Simulation summary

Formula, Case, Theory, Remark, Result
the reaction acac* + CH3CH2OH* → Hacac* + CH3CH2O* on Co(0001), "Hacac: acetylacetone (enol), acac: acetylacetonate", rev-vdW-DF2, -, "O-H bond length in the transition state (breaking bond) 1.16 angstrom; d_TS(O-H), forming bond 1.26 angstrom; absolute value of the transition-state imaginary frequency, frozen slab 387 cm^-1; net Bader charge of the adsorbate at the transition state -1.25 e; change in forward activation energy on including zero-point energy -0.12 eV"
decomposition of surface-bound CHOH to surface-bound HCO and hydrogen adatom on Ru(10-15), -, rev-vdW-DF2, -, "O-H bond length in the transition state (breaking bond) 1.39 angstrom; absolute value of the transition-state imaginary frequency, frozen slab 1307 cm^-1; net Bader charge of the adsorbate at the transition state -0.49 e; change in forward activation energy on including zero-point energy -0.21 eV"
elementary step CH3CH2OH* + Cl* → CH3CH2O* + HCl* on Mo(110), -, rev-vdW-DF2, -, "O-H bond length in the transition state (breaking bond) 1.91 angstrom; d_TS(H-Cl), forming bond 1.34 angstrom; absolute value of the transition-state imaginary frequency, frozen slab 250 cm^-1; net Bader charge of the adsorbate at the transition state -0.70 e; change in forward activation energy on including zero-point energy -0.14 eV"
decomposition of surface-bound COOH to surface-bound CO2 and hydrogen adatom on W(110), -, rev-vdW-DF2, -, "O-H bond length in the transition state (breaking bond) 1.29 angstrom; absolute value of the transition-state imaginary frequency, frozen slab 1490 cm^-1; net Bader charge of the adsorbate at the transition state -1.40 e; change in forward activation energy on including zero-point energy -0.21 eV"
H2O* dissociation to OH* and H* on the Al/Ni-terminated NiAl(110) surface at a preadsorbed O coverage of 10.7 nm⁻², 0.94 nm² cell, rev-vdW-DF2, "the barrier may be too high, as the path starts above the reactants' lowest state; the surface itself rearranges", "O-H bond length in the transition state (breaking bond) 1.31 angstrom; absolute value of the transition-state imaginary frequency, frozen slab 1135 cm^-1; net Bader charge of the adsorbate at the transition state -0.51 e; change in forward activation energy on including zero-point energy -0.21 eV"
reaction of adsorbed H2O with adsorbed I to form adsorbed HI and adsorbed OH on the Si-terminated (10-12) facet of TaSi2, -, rev-vdW-DF2, -, "O-H bond length in the transition state (breaking bond) 1.37 angstrom; d_TS(H-I), forming bond 1.80 angstrom; absolute value of the transition-state imaginary frequency, frozen slab 462 cm^-1; net Bader charge of the adsorbate at the transition state -0.66 e; change in forward activation energy on including zero-point energy -0.15 eV"
the reaction H2O* + O* → 2 OH* on Si-terminated C49-TiSi2(021) (axes a < c < b), -, rev-vdW-DF2, -, "O-H bond length in the transition state (breaking bond) 1.13 angstrom; d_TS(H-O), forming bond 1.36 angstrom; absolute value of the transition-state imaginary frequency, frozen slab 315 cm^-1; net Bader charge of the adsorbate at the transition state -1.54 e; change in forward activation energy on including zero-point energy -0.09 eV"
the reaction COH* → CO* + H* on Si-terminated PtSi(011) (axes b < a < c), -, rev-vdW-DF2, the surface itself rearranges, "O-H bond length in the transition state (breaking bond) 1.29 angstrom; absolute value of the transition-state imaginary frequency, frozen slab 1224 cm^-1; net Bader charge of the adsorbate at the transition state -1.04 e; change in forward activation energy on including zero-point energy -0.20 eV"
reaction H2O* + O* → 2 OH* on Al-terminated θ-CuAl2(001), -, rev-vdW-DF2, -, "O-H bond length in the transition state (breaking bond) 0.99 angstrom; d_TS(H-O), forming bond 1.93 angstrom; absolute value of the transition-state imaginary frequency, frozen slab 12 cm^-1; net Bader charge of the adsorbate at the transition state -1.81 e; change in forward activation energy on including zero-point energy 0.02 eV"
elementary step *Mo(OH) → *MoO + *H on tetragonal-phase MoSi2(110) with mixed Mo/Si termination, -, rev-vdW-DF2, -, "O-H bond length in the transition state (breaking bond) 1.33 angstrom; absolute value of the transition-state imaginary frequency, frozen slab 1402 cm^-1; net Bader charge of the adsorbate at the transition state -0.55 e; change in forward activation energy on including zero-point energy -0.15 eV"
CH3C(CH)OH* → CH3C(CH)O* + H* on the Si-terminated NiSi2(111) surface, -, rev-vdW-DF2, -, "O-H bond length in the transition state (breaking bond) 1.29 angstrom; absolute value of the transition-state imaginary frequency, frozen slab 1354 cm^-1; net Bader charge of the adsorbate at the transition state -1.11 e; change in forward activation energy on including zero-point energy -0.19 eV"
the reaction CH2OH* → HCHO* + H* on Co/Si-terminated CoSi(100), -, rev-vdW-DF2, -, "O-H bond length in the transition state (breaking bond) 1.34 angstrom; absolute value of the transition-state imaginary frequency, frozen slab 1177 cm^-1; net Bader charge of the adsorbate at the transition state -0.71 e; change in forward activation energy on including zero-point energy -0.22 eV"
"surface reaction COOH_ads → CO2_ads + H_ads on TiN(100), N/Ti termination", -, rev-vdW-DF2, -, "O-H bond length in the transition state (breaking bond) 1.21 angstrom; absolute value of the transition-state imaginary frequency, frozen slab 1187 cm^-1; net Bader charge of the adsorbate at the transition state -0.05 e; change in forward activation energy on including zero-point energy -0.09 eV"
conversion of adsorbed H2O and adsorbed iodine into adsorbed HI and adsorbed OH on Al/Sc-terminated Al3Sc(111), -, rev-vdW-DF2, -, "O-H bond length in the transition state (breaking bond) 1.69 angstrom; d_TS(H-I), forming bond 1.72 angstrom; absolute value of the transition-state imaginary frequency, frozen slab 60 cm^-1; net Bader charge of the adsorbate at the transition state -0.87 e; change in forward activation energy on including zero-point energy -0.12 eV"
the reaction H2O* → OH* + H* on Si-terminated NbSi2(10-12), -, rev-vdW-DF2, "a lower path, on which other bonds change too, may exist", "O-H bond length in the transition state (breaking bond) 1.24 angstrom; absolute value of the transition-state imaginary frequency, frozen slab 1217 cm^-1; net Bader charge of the adsorbate at the transition state -0.43 e; change in forward activation energy on including zero-point energy -0.18 eV"
"reaction H2O(a) → OH(a) + H(a) on IrSi(011), Si termination, b < a < c axis convention", -, rev-vdW-DF2, -, "O-H bond length in the transition state (breaking bond) 1.22 angstrom; absolute value of the transition-state imaginary frequency, frozen slab 1156 cm^-1; net Bader charge of the adsorbate at the transition state -0.29 e; change in forward activation energy on including zero-point energy -0.15 eV"